Computed values

α-cristobalite SiO2(101) surface with 4.9 single silanol groups per nm², N atom (in C6H17N3Sn; bonded to 2 C and Sn; accepting an H bond from O; one of 3 alike) of the adsorbed product of the step O-Sn(NMe2)3* + H → O-Sn(NMe2)2(NMeCH2)* + H2 (earlier: Sn(NMe2)4 binds at O-H and loses NMe2 as HNMe2), coverage 0.61 × 10¹⁴ cm⁻² by HSE06 ΔSCF on r²SCAN+rVV10 geometries (remark: its lab check passed, but had no case like this; the product may have lower forms; less sure, as electrons probably drifted into a level that the hole pulls down) => N 1s binding energy (referenced to the vacuum level of the adsorbate-free surface, calibrated to one measured line) 404.51 eV
β-Si3N4(0001) surface with 6.0 NH2 and 6.0 NH groups per nm², surface N atom (bonded to 3 Si, and to Hf of the adsorbate; 1.2 Å below the adsorbate-free surface's top heavy atom) beside the adsorbed product of the step N-H* + N-Hf(NEtMe)3* → (N)2Hf(NEtMe)2* + HNEtMe (earlier: Hf(NEtMe)4 binds at N-H and loses NEtMe as HNEtMe), coverage 0.67 × 10¹⁴ cm⁻² by PBEsol ΔSCF on r²SCAN+rVV10 geometries (remark: its lab check passed, but had no case like this; the product may have lower forms) => N 1s binding energy (referenced to the vacuum level of the adsorbate-free surface, calibrated to one measured line) 400.86 eV, XPS chemical shift of N 1s from the substrate component 0.31 eV
clean (0001) surface of ruthenium, N atom (bonded to 2 C and Si, and to Ru of the surface) of intact adsorbed SiMe3(NEt2), coverage 0.99 × 10¹⁴ cm⁻² by RPBE ΔSCF on r²SCAN+rVV10 geometries (remark: its lab check passed, but had no case like this) => N 1s binding energy (referenced to the Fermi level, calibrated to one measured line) 399.06 eV
clean AlN(10-10), surface N atom (bonded to 4 Al; 0.1 Å below the adsorbate-free surface's top heavy atom) beside reacted NF3 (split into N (on N) and 3 × F (on Al)), coverage 1.08 × 10¹⁴ cm⁻² by r²SCAN ΔSCF on r²SCAN+rVV10 geometries (remark: its lab check passed, but had no case like this; other products may be lower) => N 1s binding energy (referenced to the vacuum level of the adsorbate-free surface, calibrated to one measured line) 400.74 eV, XPS chemical shift of N 1s from the substrate component -0.37 eV, initial-state N 1s chemical shift referenced to the substrate signal -0.71 eV, final-state (screening) contribution to the N 1s binding energy shift from the substrate line 0.34 eV
bare Si0.5Ge0.5(100), with buckled dimers (p(2×2)), N atom (bonded to 2 C, and to Si of the surface) of intact adsorbed pyridine, coverage 0.82 per nm² by HSE06 ΔSCF on r²SCAN+rVV10 geometries (remark: one random arrangement of the alloy; less sure, as electrons probably drifted into a level that the hole pulls down) => N 1s binding energy (referenced to the vacuum level of the adsorbate-free surface, calibrated to one measured line) 405.48 eV
clean (111) surface of rhodium, N atom (bonded to 2 C and Ta, and to Rh of the surface; one of 3 alike) of intact adsorbed Ta(NMe2)5, coverage 1.01 × 10¹⁴ cm⁻² by RPBE ΔSCF on r²SCAN+rVV10 geometries (remark: its lab check passed, but had no case like this; at best metastable, as a reacted form is lower) => N 1s binding energy (referenced to the Fermi level, calibrated to one measured line) 398.39 eV
(2×1)-reconstructed Si(100) surface with one Si–NH2 and one Si–H per dimer, all Si–NH2 on the same side of the row, surface N atom (bonded to 2 H and Si, and to Al of the adsorbate; donating an H bond to N; 0.1 Å below the adsorbate-free surface's top heavy atom) beside intact adsorbed AlCl3, coverage 0.85 × 10¹⁴ cm⁻² by r²SCAN ΔSCF on r²SCAN+rVV10 geometries (remark: its lab check passed, but had no case like this) => N 1s binding energy (referenced to the vacuum level of the adsorbate-free surface, calibrated to one measured line) 403.76 eV
non-crystalline HfO2 carrying 6.7 OH per nm² of surface, N atom (bonded to 2 C and Hf; accepting an H bond from O) of intact adsorbed Hf(NMe2)4, coverage 0.84 × 10¹⁴ cm⁻² by HSE06 ΔSCF on r²SCAN+rVV10 geometries (remark: its lab check passed, but had no case like this; one small patch, and a learned potential made the glass; at best metastable, as a reacted form is lower; a bond of the surface opens) => N 1s binding energy (referenced to the vacuum level of the adsorbate-free surface, calibrated to one measured line) 402.76 eV
non-crystalline Al2O3 carrying 7.2 OH per nm² of surface, N atom (in C10H31N5Ta; bonded to H, 2 C and Ta; donating an H bond to O) of reacted Ta(NMe2)5 (turned into C10H31N5Ta (with H from the slab, on O)), coverage 0.45 × 10¹⁴ cm⁻² by PBEsol ΔSCF on r²SCAN+rVV10 geometries (remark: its lab check passed, but had no case like this; one small patch, and a learned potential made the glass; the surface is metastable, as it has a lower form; other products may be lower) => N 1s binding energy (referenced to the vacuum level of the adsorbate-free surface, calibrated to one measured line) 404.55 eV
bare CoSi2(111), ending in a Si-Co-Si trilayer, N atom (bonded to 2 C and Zr) of intact adsorbed Zr(NEtMe)4, coverage 0.91 per nm² by RPBE ΔSCF on r²SCAN+rVV10 geometries (remark: its lab check passed, but had no case like this; the hole is probably overscreened in this small cell) => N 1s binding energy (referenced to the Fermi level, calibrated to one measured line) 397.97 eV
clean TiN(100), surface N atom (bonded to 5 Ti, and to Si of the adsorbate; 0.1 Å above the adsorbate-free surface's top heavy atom) beside intact adsorbed SiH2Cl2, coverage 0.86 × 10¹⁴ cm⁻² by r²SCAN ΔSCF on r²SCAN+rVV10 geometries (remark: its lab check passed, but had no case like this; at best metastable, as a reacted form is lower) => N 1s binding energy (referenced to the Fermi level, calibrated to one measured line) 397.59 eV, XPS chemical shift of N 1s from the substrate component 0.38 eV, initial-state N 1s chemical shift referenced to the substrate signal 0.05 eV, final-state (screening) contribution to the N 1s binding energy shift from the substrate line 0.33 eV
clean (110) surface of molybdenum, N atom (bonded to 2 H and N, and to Mo of the surface; one of 2 alike) of intact adsorbed N2H4, coverage 0.89 × 10¹⁴ cm⁻² by r²SCAN ΔSCF on r²SCAN+rVV10 geometries => N 1s binding energy (referenced to the Fermi level, calibrated to one measured line) 401.17 eV